Computed values

hexagonal rhodium monoboride, neutral boron monovacancy (VB), 32-atom cell, B-rich by MACE-MPA-0 (machine-learned potential) => formation energy E_f 1.10 eV
Ga3AlAs4 (space group P3m1), neutral aluminum-on-gallium antisite defect (AlGa) (site 3 of 6), 48-atom cell, from the pure elements by PET-OMat-S+D3(BJ) (machine-learned potential) => formation energy E_f -0.24 eV
GeSi5 (space group P6_3mc), neutral silicon-on-germanium antisite defect (SiGe), 48-atom cell, Ge-rich by PET-OMat-S (machine-learned potential) => formation energy E_f -0.09 eV
Pt5Ag3 (space group Cmmm), neutral Pt vacancy (site 3 of 3), 32-atom cell, Pt-rich by DFT-r2SCAN => formation energy E_f 1.00 eV
KCa2O6I (space group R3), neutral calcium-on-iodine antisite defect (CaI), 40-atom cell, from the pure elements by LAK (remark: doubtful: it includes the strain energy of another functional's geometry) => formation energy E_f 2.85 eV
SnSi11 (space group C222), neutral tin-on-silicon antisite defect (SnSi) (site 5 of 5), 24-atom cell, Sn-rich by DFT-HSE06 (remark: doubtful: it includes the strain energy of another functional's geometry) => formation energy E_f 0.73 eV
CaAu4Ag2 (space group I4/mmm), neutral gold monovacancy (VAu), 28-atom cell, from the pure elements by r2SCAN+D3(BJ) => formation energy E_f 0.95 eV
Ba3ScFe2O9 (space group P-3m1), neutral scandium-on-barium antisite defect (ScBa) (site 2 of 2), 30-atom cell, from the pure elements by DFT-HSE06 (remark: doubtful: it includes the strain energy of another functional's geometry) => formation energy E_f -2.72 eV
copper(I) tetrathiophosphate (Cu3PS4) (space group P-43m), neutral phosphorus-on-copper antisite defect (PCu), 32-atom cell, from the pure elements by AM05 (remark: doubtful: it includes the strain energy of another functional's geometry) => formation energy E_f 1.49 eV
Ga2Al4AsSb5 (space group Pmm2), neutral aluminum monovacancy (VAl) (site 2 of 3), 24-atom cell, from the pure elements by DFT-HSE06 (remark: doubtful: it includes the strain energy of another functional's geometry) => formation energy E_f 3.19 eV
Ga6AlP4As3 (space group Imm2), neutral gallium monovacancy (VGa) (site 5 of 6), 28-atom cell, from the pure elements by DFT-HSE06 (remark: doubtful: it includes the strain energy of another functional's geometry) => formation energy E_f 4.77 eV
Ni6In2C (space group P4/mmm), neutral nitrogen at an interstitial site (N_i), 36-atom cell, from the pure elements by DFT-HSE06 (remark: doubtful: it includes the strain energy of another functional's geometry) => formation energy E_f 2.05 eV
Ta3Ru (space group Fm-3m), neutral Ta-on-Ru antisite, 32-atom cell, Ru-rich by DFT-r2SCAN => formation energy E_f 0.84 eV
zirconium(II) iodide (ZrI2), neutral iodine monovacancy (VI) (site 1 of 2) in a sheet, 36-atom cell, I-rich by DFT-PBEsol => formation energy E_f 3.43 eV
Hg2Zn5Se2Te5 (space group P1), neutral mercury monovacancy (VHg) (next to 1 Se and 3 Te), 28-atom cell, from the pure elements by r2SCAN+D3(BJ)-ATM => formation energy E_f 1.55 eV
Co4PdNi (space group P-6m2), neutral cobalt monovacancy (VCo) (next to 9 Co and 3 Pd), 54-atom cell, from the pure elements by DFT-PBEsol => formation energy E_f 1.87 eV